When triclinic Ag2TaNbTe5 (P-1) is calculated with r2SCAN+rVV10, the mean atomic volume is 25.5 Å³ per atom.